Calculated properties

cubic Sc$_{3}$Se$_{3}$S [I4$_{1}$32]
functional: r2SCAN
scandium electric field gradient (V$_{zz}$): -2.95 ×10²¹ V/m²
EFG asymmetry (Sc): 0.09
absolute value of the nuclear quadrupole coupling constant of scandium: 15.7 MHz
highest nuclear quadrupole resonance frequency of scandium: 3.36 MHz
selenium electric field gradient (V$_{zz}$): 3.11 ×10²¹ V/m²
EFG asymmetry (Se): 0.57

monoclinic plumbic chloride [C2/c]
functional: r2SCAN+rVV10
lead electric field gradient (V$_{zz}$): -2.47 ×10²¹ V/m²
EFG asymmetry (Pb): 0.27

tetragonal Y-Ni-In-Sn compound Y$_{2}$Ni$_{4}$InSn$_{3}$ [P$\bar{4}$m2]
functional: r2SCAN
yttrium electric field gradient (V$_{zz}$): 1.89 ×10²¹ V/m²
EFG asymmetry (Y): 0.51
indium electric field gradient (V$_{zz}$): -5.96 ×10²¹ V/m²
EFG asymmetry (In): 0.00
absolute value of the nuclear quadrupole coupling constant of indium: 111 MHz
highest nuclear quadrupole resonance frequency of indium: 18.6 MHz

trigonal LiPbCeBr$_{6}$ (lithium lead cerium bromide) [P$\bar{3}$1c]
functional: r2SCAN+U
bromine electric field gradient (V$_{zz}$): 13.6 ×10²¹ V/m²
EFG asymmetry (Br): 0.75
absolute value of the nuclear quadrupole coupling constant of bromine: 102 MHz
highest nuclear quadrupole resonance frequency of bromine: 55.4 MHz

tetragonal Sc-Rh-Ir compound Sc$_{4}$Rh$_{3}$Ir [I4/mmm]
functional: r2SCAN
scandium electric field gradient (V$_{zz}$): -0.49 ×10²¹ V/m²
EFG asymmetry (Sc): 0.97
absolute value of the nuclear quadrupole coupling constant of scandium: 2.59 MHz
highest nuclear quadrupole resonance frequency of scandium: 0.499 MHz

monoclinic dichromium nitride [P2/c]
functional: r2SCAN
chromium electric field gradient (V$_{zz}$): 2.11 ×10²¹ V/m²
EFG asymmetry (Cr): 0.43
absolute value of the nuclear quadrupole coupling constant of chromium: 7.66 MHz
highest nuclear quadrupole resonance frequency of chromium: 3.95 MHz
nitrogen electric field gradient (V$_{zz}$): 0.65 ×10²¹ V/m²
EFG asymmetry (N): 0.49

Pt12Al3Sb [P4/mmm]
functional: r2SCAN
antimony electric field gradient (V$_{zz}$): 6.97 ×10²¹ V/m²
EFG asymmetry (Sb): 0.00
absolute value of the nuclear quadrupole coupling constant of antimony: 91.5 MHz
highest nuclear quadrupole resonance frequency of antimony: 27.5 MHz

tetragonal La$_{2}$RuIr$_{3}$Sb$_{4}$ (lanthanum ruthenium iridium antimonide) [P$\bar{4}$m2]
functional: r2SCAN
lanthanum electric field gradient (V$_{zz}$): 3.04 ×10²¹ V/m²
EFG asymmetry (La): 0.03
absolute value of the nuclear quadrupole coupling constant of lanthanum: 15.1 MHz
highest nuclear quadrupole resonance frequency of lanthanum: 3.25 MHz
ruthenium electric field gradient (V$_{zz}$): -7.59 ×10²¹ V/m²
EFG asymmetry (Ru): 0.00

FrRb4Au5 [P4/mmm]
functional: r2SCAN
francium electric field gradient (V$_{zz}$): -6.80 ×10²¹ V/m²
EFG asymmetry (Fr): 0.00

trigonal NaMn(SCN)₃·3H₂O [P3̄]
functional: r2SCAN+rVV10
manganese electric field gradient (V$_{zz}$): 2.08 ×10²¹ V/m²
EFG asymmetry (Mn): 0.00
absolute value of the nuclear quadrupole coupling constant of manganese: 16.6 MHz
highest nuclear quadrupole resonance frequency of manganese: 4.99 MHz
carbon electric field gradient (V$_{zz}$): -3.43 ×10²¹ V/m²
EFG asymmetry (C): 0.12

RaGa2 [P6/mmm]
functional: r2SCAN
radium electric field gradient (V$_{zz}$): -20.6 ×10²¹ V/m²
EFG asymmetry (Ra): 0.00
gallium electric field gradient (V$_{zz}$): 4.67 ×10²¹ V/m²
EFG asymmetry (Ga): 0.00
absolute value of the nuclear quadrupole coupling constant of gallium: 19.3 MHz
highest nuclear quadrupole resonance frequency of gallium: 9.66 MHz

Sc8CTe3S3 [R-3m]
functional: r2SCAN
carbon electric field gradient (V$_{zz}$): 0.04 ×10²¹ V/m²
tellurium electric field gradient (V$_{zz}$): 9.02 ×10²¹ V/m²
EFG asymmetry (Te): 0.28
sulfur electric field gradient (V$_{zz}$): -1.34 ×10²¹ V/m²
EFG asymmetry (S): 0.97
absolute value of the nuclear quadrupole coupling constant of sulfur: 2.25 MHz